rev-vdW-DF2 gives CH₃CH* + O* → CH₂CH* + OH* on Ir(100) a carbon-hydrogen distance in the activated complex (bond being broken) of 1.32 Å, a H-O separation at the saddle point for the nascent bond of 1.31 Å, an imaginary frequency of the transition state (magnitude, rigid slab) of 1162 cm^-1, a transition-state net Bader charge of the adsorbate of -0.62 e and a zero-point vibrational energy correction to the forward reaction barrier of -0.12 eV.